Within PET-OMat-S (machine-learned potential), CZTS in I-4 (biaxial ε_∥ = +3%, (001) plane) is found to have a strain-induced change in total energy of 8.175 meV/atom and a ⟨σ_∥⟩ (tension positive) of 2.076 GPa.
Within GFN1-xTB (tight binding), rocksalt lead selenide in Fm-3m (biaxial ε_∥ = +1.6%, (001) plane) is found to have a strain-induced change in total energy of 11.51 meV/atom and a ⟨σ_∥⟩ (tension positive) of 4.252 GPa.
ordered In0.5Ga0.5N in P3m1 (+2.4% [0001] uniaxial strain) was studied in PBE+D3, where its strain-induced change in total energy equals 5.817 meV/atom and its uniaxial stress (tension positive) equals 5.640 GPa.
Sn2SSe3 in C2/m (+1% biaxial strain in the (100) plane) was studied in PBE+D3(BJ), where its strain-induced change in total energy equals 1.801 meV/atom and its ⟨σ_∥⟩ (tension positive) equals 1.136 GPa.
Within PET-OMat-S (machine-learned potential), Au3PdSn4 in P2/m (-2% uniaxial strain along [100]) is found to have a strain-induced change in total energy of 2.874 meV/atom and a uniaxial stress (tension positive) of -2.090 GPa.
Cr3O8W in Cmmm (biaxial ε_∥ = -1.6%, (001) plane) was studied in PBEsol (remark: doubtful), where its strain-induced change in total energy equals 6.912 meV/atom.
cubic strontium fluoride in Fm-3m (biaxial ε_∥ = -0.75%, (001) plane) was studied in PBEsol, where its strain-induced change in total energy equals 1.016 meV/atom and its ⟨σ_∥⟩ (tension positive) equals -1.048 GPa.
Within PET-OMAD-S (machine-learned potential), Cu3Ni3Sn2 in Pm (strained +4.5% in shear between [010] and [001]) is found to have a strain-induced change in total energy of 4.573 meV/atom and a τ of 2.407 GPa.
Within rigid-ion Morse (force field), Ba2O6SnTi in P4/mmm (+1.2% [001] uniaxial strain) is found to have a strain-induced change in total energy of 1.021 meV/atom and a uniaxial stress (tension positive) of 2.008 GPa.
Within PET-MAD-S 1.6 (machine-learned potential), C2Cr2TiW in P4mm (-0.75% [110] uniaxial strain) is found to have a strain-induced change in total energy of 1.067 meV/atom and a uniaxial stress (tension positive) of -4.087 GPa.
Within PBEsol, monoclinic HfO2 in P21/c (-1% biaxial strain in the (100) plane) is found to have a strain-induced change in total energy of 2.831 meV/atom and a ⟨σ_∥⟩ (tension positive) of -4.056 GPa.
Within GFN1-xTB (tight binding), titanium dioxide-B (under uniaxial strain of +2% in the [010] direction, other dimensions fixed) is found to have a strain-induced change in total energy of 2.974 meV/atom and a uniaxial stress (tension positive) of 4.343 GPa.
CoNi4Si10 in C2/m (biaxial ε_∥ = +1%, (001) plane) was studied in MACE-MPA-0 (machine-learned potential), where its strain-induced change in total energy equals 1.779 meV/atom and its ⟨σ_∥⟩ (tension positive) equals 2.119 GPa.
cubic BAs in F-43m (+3.38% shear strain between [001] and [110]) was studied in PBE, where its strain-induced change in total energy equals 7.198 meV/atom and its τ equals 4.870 GPa.
A two-dimensional crystal of PtS4Sn (+3.6% in-plane biaxial strain) was studied in PBEsol, where its strain-induced change in total energy equals 28.77 meV/atom and its average in-plane stress (tensile positive) equals 3.262 N/m.
B3Ga4P7 in Cm (under uniaxial strain of +3% in the [001] direction, other dimensions fixed) was studied in PET-OMAD-S (machine-learned potential), where its strain-induced change in total energy equals 9.935 meV/atom and its uniaxial stress (tension positive) equals 6.374 GPa.